Ni* on Ni/Si-terminated NiSi(111), periodic surface cell of 1.16 square nanometres by rev-vdW-DF2 (remark: not checked against measurements) -> mean formation energy per adsorbate (0.9 per nm², against Ni(s)) -0.51 eV, mean formation energy per adsorbate (2.6 per nm², against Ni(s)) -0.53 eV, mean formation energy per adsorbate (5.2 per nm², against Ni(s)) -0.32 eV, mean formation energy per adsorbate (7.8 per nm², against Ni(s)) -0.23 eV
F/Rh(211) adlayer system with atomic F, periodic surface cell of 1.07 square nanometres by rev-vdW-DF2 -> mean formation energy per adsorbate (16.9 per nm², against F2(g)) -2.27 eV